First-principles data

| crystal | space group | method | mass density [g/cc] | density of states at the Fermi level [per eV per atom] |
|---|---|---|---|---|
| Th$_{2}$OsC$_{2}$ | I4/mmm | vdW-DF3-opt2 | 12.45 | 0.495 |
| Li$_{6}$HgBi | R-3m | PBEsol | 5.31 | 0.29 |